When tantalum in an interstitial position (Taᵢ) in ZrSiO₄ in I4₁/amd is calculated with DFT-r2SCAN (remark: this charge state isn't settled), the net atomic charge of Ta from Bader analysis, defect charge state +5 is 2.93 e, the net atomic charge of Ta from Bader analysis, defect charge state +4 is 2.59 e, the net atomic charge of Ta from Bader analysis, defect charge state +3 is 2.25 e, the net atomic charge of Ta from Bader analysis, defect charge state +2 is 1.90 e, the net atomic charge of Ta from Bader analysis, defect charge state +1 is 1.58 e and the net atomic charge of Ta from Bader analysis, defect charge state 0 is 1.22 e.

When Ta on Sb's site in stibnite Sb2S3 in Pnma (on the 4c site with 5 S neighbours at a mean 2.70 Å) is calculated with r2SCAN+rVV10, the net atomic charge of Ta from Bader analysis, defect charge state +2 is 2.19 e, the net atomic charge of Ta from Bader analysis, defect charge state +1 is 2.04 e, the net atomic charge of Ta from Bader analysis, defect charge state -1 is 2.01 e and the net atomic charge of Ta from Bader analysis, defect charge state -2 is 1.82 e.